Relaxed structures from a DFT study of Mo on Si's site at the Si core of the Frank partial of vacancy type in SiC (P63mc)

They can include metastable forms and reference structures, such as a clean host or a free molecule. Learned potentials proposed many of the starting structures, and made any amorphous part.

The defect in the perfect supercell (C384MoSi383, charge -1, net moment 3 μB), relaxed in r2SCAN:
768
Lattice="15.992 -20.1532 0 15.992 20.1532 0 0 0 12.3107" pbc="T T T"
C 17.783 -15.721 -0.001
Si 15.989 -15.126 0.003
C 10.66 -13.226 0
C 15.992 -13.227 0
C 21.324 -13.226 0
Si 14.215 -12.597 0
Si 19.546 -12.596 0
C 8.884 -10.702 0
C 14.215 -10.7 0
C 19.546 -10.7 0
Si 10.661 -10.078 0
Si 15.992 -10.078 0
Si 21.322 -10.078 0
C 10.662 -8.189 0
C 15.992 -8.188 0
C 21.322 -8.189 0
Si 7.109 -7.559 0
Si 12.439 -7.558 0
Si 17.769 -7.559 0
Si 23.099 -7.558 0
C 7.111 -5.665 0
C 12.44 -5.663 0
C 17.769 -5.663 0
C 23.098 -5.664 0.001
Si 5.334 -5.04 0
Si 10.663 -5.04 0
Si 15.992 -5.04 0
Si 21.322 -5.04 0
Si 26.652 -5.038 0.001
C 5.337 -3.153 0
C 10.665 -3.151 0
C 15.992 -3.151 0
C 21.32 -3.151 0
C 26.649 -3.15 0.002
Si 3.556 -2.522 -0.001
Si 8.887 -2.52 0
Si 14.216 -2.52 0
Si 19.545 -2.52 0
Si 24.874 -2.518 0.001
C 30.006 -0.69 0.002
C 8.891 -0.625 0
C 14.216 -0.625 0
C 19.543 -0.625 0
C 24.866 -0.625 0.001
Si 10.665 -0.002 0
Si 15.992 -0.001 0
Si 21.32 -0.001 0
Si 26.648 -0.003 0.006
C 10.665 1.887 0
C 15.992 1.887 0
C 21.32 1.888 0
Si 7.109 2.518 0
Si 12.44 2.518 0
Si 17.769 2.518 0
Si 23.099 2.518 0
Si 28.43 2.517 0.001
C 7.111 4.413 0
C 12.44 4.413 0
C 17.769 4.413 0
C 23.098 4.413 0
Si 5.332 5.036 -0.001
Si 10.662 5.037 0
Si 15.992 5.037 0
Si 21.323 5.037 0
Si 26.655 5.035 0
C 10.662 6.925 0
C 15.992 6.925 0
C 21.322 6.925 0
Si 8.884 7.556 0
Si 14.215 7.557 0
Si 19.546 7.557 0
Si 24.877 7.556 0
C 8.884 9.451 0
C 14.215 9.451 0
C 19.546 9.451 0
Si 10.661 10.075 0
Si 15.992 10.076 0
Si 21.323 10.074 0
C 10.66 11.962 0
C 15.992 11.963 0
C 21.325 11.961 0
Si 12.437 12.594 0.001
Si 17.767 12.599 0
C 12.435 14.485 0.001
C 17.767 14.494 0
Si 15.991 15.135 0
C 15.991 17.046 -0.001
Si 14.168 17.618 0.002
Mo 15.974 20.087 0.02
Si 15.104 -17.655 1.532
C 15.096 -15.733 1.549
Si 13.328 -15.117 1.541
Si 18.66 -15.112 1.538
C 13.324 -13.223 1.539
C 18.66 -13.221 1.54
Si 11.549 -12.596 1.538
Si 16.88 -12.597 1.538
C 11.549 -10.7 1.539
C 16.881 -10.7 1.538
C 22.211 -10.702 1.539
Si 7.996 -10.079 1.539
Si 13.327 -10.079 1.538
Si 18.657 -10.079 1.539
C 7.997 -8.19 1.539
C 13.327 -8.189 1.539
C 18.657 -8.189 1.539
C 23.987 -8.19 1.539
Si 9.774 -7.558 1.539
Si 15.104 -7.559 1.539
Si 20.434 -7.558 1.539
Si 25.764 -7.558 1.539
C 9.775 -5.664 1.539
C 15.104 -5.663 1.539
C 20.433 -5.663 1.539
C 25.763 -5.665 1.54
Si 7.998 -5.04 1.539
Si 13.328 -5.04 1.539
Si 18.657 -5.04 1.539
Si 23.987 -5.039 1.54
C 2.682 -3.169 1.542
C 8.001 -3.152 1.539
C 13.329 -3.151 1.539
C 18.656 -3.151 1.539
C 23.984 -3.151 1.54
Si 6.223 -2.519 1.539
Si 11.552 -2.52 1.539
Si 16.88 -2.52 1.539
Si 22.209 -2.519 1.539
Si 27.534 -2.512 1.546
C 6.229 -0.625 1.539
C 11.554 -0.625 1.539
C 16.88 -0.625 1.539
C 22.205 -0.625 1.54
Si 8.001 -0.002 1.539
Si 13.328 -0.001 1.539
Si 18.656 -0.001 1.539
Si 23.983 -0.002 1.541
C 2.671 1.889 1.536
C 8.001 1.888 1.538
C 13.329 1.887 1.539
C 18.656 1.887 1.539
C 23.984 1.888 1.539
C 29.305 1.893 1.54
Si 4.444 2.518 1.539
Si 9.775 2.518 1.539
Si 15.104 2.519 1.539
Si 20.433 2.518 1.539
Si 25.766 2.516 1.539
C 4.447 4.415 1.539
C 9.775 4.413 1.539
C 15.104 4.413 1.539
C 20.433 4.413 1.539
C 25.763 4.413 1.539
Si 7.997 5.036 1.539
Si 13.327 5.037 1.539
Si 18.657 5.037 1.539
Si 23.989 5.036 1.539
C 7.997 6.926 1.539
C 13.327 6.925 1.539
C 18.657 6.925 1.539
C 23.987 6.926 1.539
Si 6.219 7.556 1.539
Si 11.55 7.556 1.539
Si 16.881 7.557 1.539
Si 22.211 7.556 1.539
C 11.55 9.451 1.539
C 16.88 9.451 1.539
C 22.211 9.451 1.539
Si 7.995 10.075 1.539
Si 13.327 10.076 1.539
Si 18.657 10.076 1.538
C 13.326 11.963 1.54
C 18.658 11.964 1.538
Si 15.104 12.598 1.537
Si 20.437 12.593 1.539
C 15.103 14.492 1.537
C 20.441 14.483 1.539
Si 13.32 15.108 1.545
Si 18.664 15.108 1.54
C 29.305 -3.17 1.551
C 27.509 -0.621 1.561
Si 2.697 -0.005 1.556
Si 29.309 0.004 1.55
Si 16.901 17.617 1.575
C 0.986 -0.691 1.699
C 15.994 -18.26 3.083
Si 17.766 -17.636 3.075
C 17.769 -15.737 3.075
Si 15.987 -15.117 3.075
C 10.659 -13.226 3.078
C 15.993 -13.223 3.079
C 21.324 -13.227 3.078
Si 14.215 -12.597 3.077
Si 19.546 -12.595 3.078
C 8.884 -10.701 3.078
C 14.215 -10.7 3.078
C 19.546 -10.7 3.078
Si 10.661 -10.078 3.077
Si 15.992 -10.079 3.077
Si 21.322 -10.078 3.078
C 10.662 -8.189 3.078
C 15.992 -8.188 3.078
C 21.322 -8.189 3.078
Si 7.108 -7.559 3.078
Si 12.439 -7.559 3.078
Si 17.769 -7.558 3.078
Si 23.099 -7.558 3.078
C 7.111 -5.665 3.078
C 12.44 -5.663 3.078
C 17.769 -5.663 3.078
C 23.098 -5.664 3.078
Si 5.333 -5.04 3.078
Si 10.663 -5.04 3.078
Si 15.992 -5.04 3.078
Si 21.322 -5.04 3.078
Si 26.651 -5.04 3.08
C 5.339 -3.154 3.079
C 10.665 -3.151 3.078
C 15.992 -3.151 3.078
C 21.32 -3.151 3.078
C 26.645 -3.154 3.082
Si 3.562 -2.518 3.08
Si 8.888 -2.52 3.078
Si 14.216 -2.52 3.077
Si 19.544 -2.52 3.078
Si 24.871 -2.519 3.081
C 3.588 -0.626 3.093
C 8.892 -0.625 3.078
C 14.217 -0.625 3.077
C 19.542 -0.625 3.078
C 24.859 -0.625 3.085
C 30.197 -0.636 3.088
Si 5.348 -0.001 3.085
Si 10.665 -0.002 3.077
Si 15.992 -0.001 3.077
Si 21.319 -0.001 3.078
Si 26.636 0 3.086
Si 31.976 0.003 3.079
C 5.339 1.888 3.078
C 10.665 1.887 3.078
C 15.992 1.887 3.078
C 21.32 1.888 3.078
C 26.645 1.889 3.082
Si 7.111 2.518 3.078
Si 12.44 2.518 3.078
Si 17.769 2.519 3.078
Si 23.098 2.518 3.078
Si 28.425 2.519 3.075
C 7.111 4.414 3.078
C 12.44 4.413 3.078
C 17.769 4.413 3.078
C 23.098 4.413 3.078
C 28.425 4.417 3.08
Si 5.332 5.035 3.078
Si 10.662 5.037 3.078
Si 15.992 5.037 3.078
Si 21.323 5.037 3.078
Si 26.652 5.036 3.078
C 10.662 6.925 3.078
C 15.992 6.925 3.078
C 21.322 6.926 3.078
Si 8.884 7.556 3.078
Si 14.215 7.556 3.078
Si 19.546 7.557 3.078
Si 24.876 7.556 3.078
C 14.215 9.45 3.078
C 8.884 9.45 3.078
C 19.546 9.451 3.078
Si 10.66 10.074 3.078
Si 15.992 10.076 3.077
Si 21.323 10.075 3.078
C 10.659 11.961 3.078
C 15.991 11.963 3.077
C 21.324 11.962 3.078
Si 12.436 12.592 3.08
Si 17.769 12.595 3.079
C 12.433 14.481 3.082
C 17.769 14.486 3.079
Si 15.988 15.108 3.084
C 15.985 16.984 3.09
Si 14.211 17.629 3.081
Si 15.105 -17.633 4.613
C 15.1 -15.736 4.618
Si 13.325 -15.116 4.616
Si 18.655 -15.119 4.614
C 13.326 -13.225 4.616
C 18.658 -13.227 4.616
Si 11.55 -12.597 4.616
Si 16.881 -12.596 4.616
C 11.549 -10.701 4.616
C 16.881 -10.7 4.617
C 22.211 -10.702 4.617
Si 7.996 -10.078 4.617
Si 13.327 -10.079 4.616
Si 18.657 -10.078 4.617
C 7.997 -8.19 4.617
C 13.327 -8.189 4.616
C 18.657 -8.188 4.617
C 23.987 -8.191 4.617
Si 9.774 -7.559 4.617
Si 15.104 -7.558 4.616
Si 20.434 -7.558 4.617
Si 25.763 -7.559 4.617
C 9.775 -5.664 4.617
C 15.104 -5.663 4.617
C 20.433 -5.664 4.617
C 25.761 -5.666 4.618
Si 7.998 -5.04 4.617
Si 13.328 -5.04 4.616
Si 18.657 -5.04 4.617
Si 23.986 -5.04 4.617
C 8.002 -3.152 4.617
C 13.329 -3.151 4.616
C 18.656 -3.151 4.617
C 23.982 -3.152 4.618
C 29.313 -3.158 4.62
C 2.666 -3.15 4.616
Si 6.225 -2.519 4.617
Si 11.553 -2.52 4.616
Si 16.88 -2.52 4.616
Si 22.207 -2.52 4.618
Si 27.538 -2.52 4.618
C 0.884 -0.621 4.634
C 6.236 -0.626 4.62
C 11.555 -0.625 4.616
C 16.879 -0.625 4.616
C 22.201 -0.625 4.619
C 27.532 -0.626 4.62
Si 2.663 -0.004 4.617
Si 8.005 -0.001 4.618
Si 13.329 -0.001 4.616
Si 18.655 -0.001 4.617
Si 23.979 -0.001 4.62
Si 29.314 -0.005 4.617
C 2.668 1.887 4.614
C 8.002 1.888 4.617
C 13.329 1.887 4.616
C 18.656 1.888 4.617
C 23.982 1.888 4.618
C 29.315 1.887 4.615
Si 4.443 2.515 4.615
Si 9.776 2.518 4.617
Si 15.105 2.518 4.616
Si 20.433 2.519 4.617
Si 25.761 2.518 4.617
C 4.444 4.412 4.616
C 9.776 4.413 4.617
C 15.105 4.413 4.617
C 20.433 4.413 4.616
C 25.761 4.414 4.617
Si 7.997 5.036 4.617
Si 13.328 5.037 4.616
Si 18.657 5.037 4.617
Si 23.987 5.037 4.617
C 7.997 6.925 4.617
C 13.327 6.925 4.616
C 18.657 6.926 4.616
C 23.986 6.926 4.617
Si 6.219 7.556 4.616
Si 11.55 7.556 4.616
Si 16.88 7.557 4.616
Si 22.211 7.557 4.617
C 11.549 9.449 4.617
C 16.88 9.45 4.616
C 22.211 9.451 4.617
Si 7.995 10.074 4.617
Si 13.326 10.073 4.617
Si 18.657 10.075 4.617
C 13.325 11.959 4.618
C 18.658 11.962 4.617
Si 15.102 12.592 4.618
Si 20.434 12.596 4.617
C 15.099 14.481 4.62
C 20.435 14.49 4.616
Si 13.323 15.111 4.619
Si 18.656 15.117 4.616
Si 16.876 17.641 4.62
C 15.989 -18.262 6.152
Si 17.767 -17.638 6.152
C 17.769 -15.74 6.154
Si 15.99 -15.117 6.154
C 10.66 -13.226 6.155
C 15.993 -13.225 6.155
C 21.324 -13.228 6.155
Si 14.215 -12.597 6.155
Si 19.545 -12.598 6.155
C 8.884 -10.702 6.155
C 14.215 -10.7 6.155
C 19.546 -10.701 6.155
Si 10.662 -10.078 6.155
Si 15.992 -10.078 6.155
Si 21.322 -10.079 6.155
C 10.662 -8.189 6.155
C 15.992 -8.188 6.155
C 21.322 -8.19 6.155
Si 7.108 -7.558 6.155
Si 12.439 -7.559 6.155
Si 17.769 -7.558 6.155
Si 23.098 -7.559 6.155
C 7.109 -5.664 6.155
C 12.44 -5.663 6.155
C 17.769 -5.663 6.155
C 23.096 -5.665 6.156
Si 5.331 -5.038 6.155
Si 10.663 -5.04 6.155
Si 15.992 -5.04 6.155
Si 21.321 -5.04 6.156
Si 26.65 -5.04 6.156
C 5.335 -3.151 6.155
C 10.666 -3.152 6.155
C 15.992 -3.151 6.155
C 21.318 -3.152 6.156
C 26.647 -3.153 6.156
Si 3.555 -2.517 6.155
Si 8.89 -2.52 6.155
Si 14.216 -2.52 6.155
Si 19.543 -2.52 6.156
Si 24.872 -2.52 6.156
C 3.562 -0.625 6.153
C 8.897 -0.625 6.154
C 14.217 -0.625 6.155
C 19.54 -0.625 6.156
C 24.868 -0.625 6.156
C 30.201 -0.626 6.157
Si -0.002 0.001 6.151
Si 5.337 -0.002 6.154
Si 10.668 -0.001 6.155
Si 15.992 -0.001 6.155
Si 21.316 -0.001 6.156
Si 26.648 -0.001 6.155
C 5.336 1.887 6.154
C 10.667 1.887 6.155
C 15.992 1.887 6.155
C 21.318 1.888 6.156
C 26.648 1.888 6.155
Si 7.11 2.517 6.155
Si 12.441 2.519 6.155
Si 17.769 2.518 6.155
Si 23.096 2.519 6.155
Si 28.429 2.517 6.153
C 7.11 4.413 6.155
C 12.44 4.413 6.155
C 17.769 4.413 6.155
C 23.096 4.414 6.155
C 28.427 4.414 6.155
Si 5.33 5.035 6.155
Si 10.663 5.037 6.155
Si 15.993 5.037 6.155
Si 21.322 5.037 6.155
Si 26.652 5.036 6.155
C 10.662 6.925 6.155
C 15.992 6.925 6.155
C 21.321 6.926 6.155
Si 8.884 7.556 6.155
Si 14.215 7.556 6.155
Si 19.546 7.557 6.155
Si 24.876 7.556 6.155
C 14.215 9.449 6.155
C 8.884 9.45 6.155
C 19.546 9.451 6.155
Si 10.661 10.074 6.155
Si 15.992 10.074 6.156
Si 21.323 10.076 6.155
C 10.659 11.961 6.156
C 15.992 11.96 6.156
C 21.323 11.964 6.155
Si 12.436 12.593 6.156
Si 17.768 12.596 6.155
C 12.434 14.485 6.157
C 17.768 14.489 6.155
Si 15.989 15.113 6.155
C 15.989 16.998 6.155
Si 14.212 17.633 6.156
Si 15.103 -17.635 7.69
C 15.101 -15.737 7.691
Si 13.325 -15.117 7.693
Si 18.656 -15.118 7.694
C 13.326 -13.226 7.694
C 18.658 -13.226 7.693
Si 11.55 -12.597 7.694
Si 16.881 -12.595 7.693
C 11.55 -10.701 7.694
C 16.881 -10.699 7.693
C 22.211 -10.702 7.694
Si 7.996 -10.078 7.694
Si 13.327 -10.078 7.694
Si 18.657 -10.078 7.693
C 7.997 -8.19 7.694
C 13.327 -8.188 7.694
C 18.657 -8.188 7.694
C 23.987 -8.191 7.694
Si 9.774 -7.558 7.694
Si 15.104 -7.558 7.694
Si 20.434 -7.558 7.694
Si 25.763 -7.559 7.694
C 9.775 -5.664 7.694
C 15.104 -5.663 7.694
C 20.433 -5.664 7.695
C 25.761 -5.666 7.694
Si 7.998 -5.04 7.694
Si 13.328 -5.04 7.694
Si 18.657 -5.04 7.695
Si 23.985 -5.04 7.694
C 8.002 -3.152 7.693
C 13.329 -3.151 7.694
C 18.656 -3.151 7.695
C 23.982 -3.153 7.694
C 29.314 -3.154 7.694
C 2.667 -3.15 7.694
Si 6.225 -2.519 7.693
Si 11.553 -2.52 7.694
Si 16.88 -2.52 7.694
Si 22.207 -2.52 7.694
Si 27.538 -2.519 7.694
C 0.888 -0.625 7.666
C 6.238 -0.625 7.687
C 11.555 -0.625 7.694
C 16.879 -0.625 7.695
C 22.202 -0.625 7.693
C 27.533 -0.625 7.693
Si 2.669 -0.005 7.691
Si 8.006 -0.001 7.691
Si 13.329 -0.001 7.694
Si 18.655 -0.001 7.695
Si 23.979 -0.001 7.692
Si 29.317 -0.002 7.695
C 2.667 1.887 7.692
C 8.003 1.888 7.692
C 13.329 1.887 7.694
C 18.655 1.888 7.695
C 23.982 1.888 7.693
C 29.314 1.889 7.692
Si 4.443 2.516 7.693
Si 9.776 2.518 7.693
Si 15.105 2.518 7.694
Si 20.432 2.519 7.695
Si 25.762 2.519 7.693
C 4.444 4.413 7.694
C 9.776 4.413 7.694
C 15.105 4.413 7.694
C 20.433 4.413 7.695
C 25.761 4.415 7.693
Si 7.997 5.036 7.693
Si 13.328 5.037 7.694
Si 18.657 5.037 7.694
Si 23.986 5.037 7.694
C 7.997 6.926 7.694
C 13.327 6.925 7.694
C 18.657 6.926 7.694
C 23.986 6.926 7.694
Si 6.219 7.556 7.693
Si 11.55 7.556 7.694
Si 16.88 7.557 7.695
Si 22.211 7.557 7.694
C 11.549 9.45 7.694
C 16.88 9.451 7.695
C 22.211 9.451 7.694
Si 7.995 10.074 7.694
Si 13.326 10.074 7.694
Si 18.657 10.076 7.694
C 13.325 11.959 7.694
C 18.658 11.963 7.694
Si 15.102 12.593 7.693
Si 20.434 12.596 7.694
C 15.1 14.483 7.692
C 20.435 14.49 7.694
Si 13.324 15.113 7.694
Si 18.657 15.117 7.694
Si 16.878 17.638 7.69
C 15.992 -18.262 9.222
Si 17.768 -17.636 9.233
C 17.768 -15.736 9.233
Si 15.99 -15.111 9.23
C 10.659 -13.226 9.233
C 15.993 -13.221 9.23
C 21.324 -13.227 9.232
Si 14.215 -12.595 9.232
Si 19.546 -12.596 9.232
C 8.884 -10.701 9.233
C 14.215 -10.699 9.232
C 19.546 -10.7 9.232
Si 10.661 -10.078 9.233
Si 15.992 -10.078 9.233
Si 21.322 -10.078 9.233
C 10.662 -8.189 9.233
C 15.992 -8.188 9.233
C 21.322 -8.189 9.233
Si 7.108 -7.558 9.233
Si 12.439 -7.558 9.233
Si 17.769 -7.558 9.233
Si 23.099 -7.558 9.233
C 7.111 -5.665 9.232
C 12.44 -5.663 9.233
C 17.769 -5.663 9.233
C 23.097 -5.664 9.234
Si 5.333 -5.039 9.233
Si 10.663 -5.04 9.233
Si 15.992 -5.04 9.233
Si 21.322 -5.04 9.233
Si 26.65 -5.041 9.232
C 5.339 -3.153 9.231
C 10.665 -3.151 9.233
C 15.992 -3.151 9.233
C 21.32 -3.151 9.233
C 26.645 -3.154 9.23
Si 3.562 -2.515 9.23
Si 8.888 -2.52 9.232
Si 14.216 -2.52 9.233
Si 19.544 -2.52 9.233
Si 24.871 -2.52 9.231
C 3.594 -0.624 9.214
C 8.892 -0.625 9.232
C 14.217 -0.625 9.233
C 19.542 -0.625 9.233
C 24.86 -0.626 9.228
C 30.204 -0.627 9.231
Si 0.009 -0.001 9.204
Si 5.351 -0.001 9.224
Si 10.665 -0.002 9.233
Si 15.992 -0.001 9.233
Si 21.319 -0.001 9.233
Si 26.635 -0.001 9.225
C 5.341 1.889 9.229
C 10.665 1.887 9.233
C 15.992 1.887 9.233
C 21.319 1.888 9.233
C 26.646 1.889 9.229
Si 7.112 2.519 9.231
Si 12.44 2.518 9.233
Si 17.769 2.519 9.233
Si 23.098 2.518 9.233
Si 28.427 2.518 9.231
C 7.112 4.414 9.232
C 12.44 4.413 9.233
C 17.769 4.413 9.233
C 23.097 4.414 9.233
C 28.425 4.416 9.231
Si 5.332 5.036 9.232
Si 10.662 5.037 9.233
Si 15.992 5.037 9.233
Si 21.322 5.037 9.233
Si 26.652 5.036 9.232
C 10.662 6.925 9.233
C 15.992 6.925 9.233
C 21.322 6.926 9.233
Si 8.884 7.556 9.233
Si 14.215 7.557 9.233
Si 19.546 7.557 9.233
Si 24.876 7.556 9.233
C 8.884 9.45 9.233
C 14.215 9.45 9.233
C 19.546 9.451 9.233
Si 10.66 10.074 9.233
Si 15.992 10.076 9.234
Si 21.323 10.075 9.233
C 10.659 11.961 9.233
C 15.991 11.963 9.234
C 21.324 11.962 9.232
Si 12.436 12.592 9.232
Si 17.769 12.596 9.232
C 12.433 14.482 9.23
C 17.769 14.487 9.232
Si 15.989 15.111 9.229
C 15.986 16.988 9.222
Si 14.213 17.631 9.234
C 0.99 -0.677 10.608
Si 2.693 -0.001 10.748
Si 16.902 17.633 10.736
Si 15.106 -17.618 10.761
C 15.095 -15.719 10.76
Si 13.324 -15.111 10.769
Si 18.66 -15.112 10.771
C 13.323 -13.221 10.771
C 18.66 -13.222 10.769
Si 11.549 -12.595 10.772
Si 16.88 -12.597 10.772
C 11.548 -10.699 10.772
C 16.881 -10.7 10.772
C 22.211 -10.702 10.771
Si 7.996 -10.078 10.772
Si 13.327 -10.078 10.772
Si 18.657 -10.078 10.771
C 7.997 -8.19 10.771
C 13.327 -8.188 10.772
C 18.657 -8.189 10.772
C 23.987 -8.19 10.772
Si 9.774 -7.558 10.772
Si 15.104 -7.559 10.772
Si 20.434 -7.558 10.772
Si 25.764 -7.558 10.772
C 9.775 -5.664 10.771
C 15.104 -5.663 10.772
C 20.433 -5.663 10.772
C 25.763 -5.664 10.772
Si 7.998 -5.04 10.771
Si 13.328 -5.04 10.772
Si 18.657 -5.04 10.772
Si 23.987 -5.039 10.772
C 2.681 -3.165 10.77
C 8.001 -3.152 10.771
C 13.329 -3.151 10.772
C 18.656 -3.151 10.772
C 23.984 -3.151 10.772
C 29.305 -3.169 10.761
Si 6.223 -2.52 10.771
Si 11.552 -2.52 10.772
Si 16.88 -2.52 10.772
Si 22.209 -2.519 10.772
Si 27.533 -2.519 10.768
C 6.23 -0.626 10.77
C 11.553 -0.625 10.772
C 16.88 -0.625 10.772
C 22.205 -0.625 10.772
C 27.504 -0.626 10.755
Si 8.001 -0.002 10.771
Si 13.328 -0.001 10.772
Si 18.656 -0.001 10.772
Si 23.983 -0.002 10.772
Si 29.28 -0.004 10.757
C 2.678 1.891 10.763
C 8.001 1.888 10.771
C 13.329 1.887 10.772
C 18.656 1.888 10.772
C 23.983 1.888 10.771
C 29.314 1.889 10.767
Si 4.446 2.518 10.767
Si 9.775 2.518 10.772
Si 15.104 2.519 10.772
Si 20.433 2.518 10.772
Si 25.764 2.516 10.772
C 4.448 4.415 10.77
C 9.775 4.413 10.772
C 15.104 4.413 10.772
C 20.433 4.413 10.772
C 25.763 4.413 10.772
Si 7.997 5.036 10.771
Si 13.327 5.037 10.772
Si 18.657 5.037 10.772
Si 23.988 5.036 10.772
C 7.997 6.926 10.772
C 13.327 6.925 10.772
C 18.657 6.926 10.772
C 23.987 6.926 10.772
Si 6.219 7.556 10.771
Si 11.55 7.557 10.772
Si 16.881 7.557 10.772
Si 22.211 7.556 10.772
C 11.55 9.451 10.772
C 16.88 9.451 10.772
C 22.211 9.45 10.771
Si 7.995 10.075 10.772
Si 13.327 10.076 10.772
Si 18.657 10.076 10.772
C 13.326 11.963 10.772
C 18.658 11.964 10.772
Si 15.104 12.598 10.774
Si 20.436 12.593 10.772
C 15.103 14.493 10.774
C 20.439 14.484 10.772
Si 13.32 15.107 10.767
Si 18.663 15.111 10.771
C 15.999 -18.142 12.293
Si 17.775 -17.621 12.3
C 3.565 -0.628 12.307
Si 5.336 -0.002 12.309
C 5.337 1.888 12.309
C 26.649 1.887 12.309
C 28.43 4.416 12.309
